DFT results

Task: estimate the r2SCAN result for ZrScP (P-62m).
Answer: lightness in the CIE L*a*b* color space 81, colour parameter a* -5, b* value 19 and CIELAB chroma 19

Q: What does r2SCAN give for ordered Nb₂Sn₀.₅Si₀.₅C (P-6m2)?
A: The bare Drude plasma energy is 4.31 eV, the lowest unscreened intraband plasma energy over electric-field directions is 2.84 eV, the lowest plasmon energy is 20.37 eV, the solar-weighted absorptance of an optically thick sample is 42 %, the luminous transmittance of a 10 nm thick film is 23 % and the spectral extent of optical hyperbolicity is 0.00 eV.

Q: What does r²SCAN+rVV10 give for Fr2LiGdI6 (Fm-3m)?
A: The E_hull is 0.0 meV/atom, the calculated density is 5.35 g/cc and the formation energy E_f calculated with spin–orbit coupling (SOC) is -1.633 eV/atom.

Task: estimate the r²SCAN+rVV10 result for BiLaS (P4/nmm).
Answer: average Bader volume of La 22.2 Å³, average Bader volume of Bi 31.5 Å³ and average Bader volume of S 29.5 Å³

Q: What does r2SCAN give for Rh₂Ca₃Sr₂ (C2/m)?
A: The Ca–Rh nearest-neighbor distance is 2.90 angstrom and the Sr–Rh nearest-neighbor distance is 3.07 angstrom.

Q: What does r2SCAN give for GaNi₁₄Ti (P4/mmm)?
A: The ρλ figure of merit along the worst transport axis is 15.1 ×10⁻¹⁶ Ω m² and the current spin polarization is 46 %.

Task: estimate the r2SCAN result for In₄Zr₂Sc₃ (C2/m).
Answer: n(Sc 3d) per atom summed over filled states 1.8, band center ε_3d − EF of occupied Sc states -1.41 eV, n(Zr 4d) per atom summed over filled states 3.1, band center ε_4d − EF of occupied Zr states -1.59 eV, n(In 5s) per atom summed over filled states 1.1 and band center ε_5s − EF of occupied In states -6.00 eV

Q: What does HSE06 give for SrCuO₄ (P-1)?
A: The computed energy band gap is 2.8 eV.

Task: estimate the r2SCAN result for ordered Ba₀.₅Sr₀.₅ZnSn₀.₅Si₀.₅ (P3m1).
Answer: shear modulus μ 32.1 GPa, Young's modulus of elasticity 78.1 GPa, Poisson's ratio (μ) 0.22, calculated density 5.02 g/cc, bulk modulus of elasticity 44.7 GPa and A^U 0.28

Q: What does r2SCAN give for ordered Ba₀.₅Sr₀.₅Pd₅ (Pmmm)?
A: The reflectivity for light of wavelength 450 nm is 56 %, the reflectivity for light of wavelength 550 nm is 56 %, the reflectivity for light of wavelength 633 nm is 61 % and the reflectivity for light of wavelength 650 nm is 62 %.

Task: estimate the r2SCAN result for Ir₄HfCa₂Ge₃ (P-4m2).
Answer: interband ε2 at 0.5 eV 46, interband ε2 at 0.75 eV 29, interband ε2 at 1 eV 19, interband ε2 at 1.25 eV 21, interband ε2 at 1.5 eV 20 and interband ε2 at 2 eV 16

Task: estimate the r²SCAN+rVV10 result for C₈H₁₉NO₈ (P-1).
Answer: mean Bader charge on carbon atoms 0.63 e, mean Bader charge on hydrogen atoms 0.32 e, mean Bader charge on oxygen atoms -1.25 e and mean Bader charge on nitrogen atoms -1.09 e

Task: estimate the r²SCAN+rVV10 result for Sn₂AuGeTe₄ (P2/m).
Answer: Fermi-level DOS including spin-orbit effects 0.28 per eV per atom

Task: estimate the r2SCAN result for Sn₄Au₃Pd (P2/c).
Answer: mean atomic volume 22 Å^3/atom

Q: What does r2SCAN give for Zn₄Pt₃PdBa₂ (P-4m2)?
A: The heat of formation is -0.7 eV/atom.

Task: estimate the r2SCAN result for In₃Pd₂Ca₃ (P-62m).
Answer: ρλ figure of merit along the worst transport axis 29.2 ×10⁻¹⁶ Ω m²

Q: What does r2SCAN give for Au₆Ba₂Ge (P-3m1)?
A: The heat of formation is -0.5 eV/atom.

Q: What does r2SCAN give for AlAu₄Ag₃ (P4/mmm)?
A: The interband ε2 at 0.5 eV is 92, the interband ε2 at 0.75 eV is 51, the interband ε2 at 1 eV is 30, the interband ε2 at 1.25 eV is 17, the interband ε2 at 1.5 eV is 17 and the interband ε2 at 2 eV is 9.9.

Q: What does r²SCAN+U give for CoCu₂LaRa₂O₇ (Pmmm)?
A: The mean atomic volume is 14 Å^3/atom.

Task: estimate the r2SCAN result for Al₂In₂Ba (I4/mmm).
Answer: interband ε2 at 3 eV 15 and interband ε2 at 5 eV 4.1

Task: estimate the r2SCAN result for NbSiSb (P4/nmm).
Answer: heat of formation -0.5 eV/atom

Q: What does r2SCAN give for Ni₆Tm₃Si₂ (Im-3m)?
A: The bulk modulus K is 137 GPa.

Task: estimate the r2SCAN result for Mn₂BaAsP (I4mm).
Answer: shear modulus μ 32.8 GPa, Young's modulus of elasticity 81.3 GPa, Poisson's ratio (μ) 0.24, calculated density 5.25 g/cc, bulk modulus of elasticity 52.2 GPa and A^U 0.37

Q: What does r2SCAN give for MgBa₂B₂S₆ (R-3m)?
A: The B–S nearest-neighbor distance is 1.82 angstrom, the Mg–S nearest-neighbor distance is 2.59 angstrom and the Ba–S nearest-neighbor distance is 3.30 angstrom.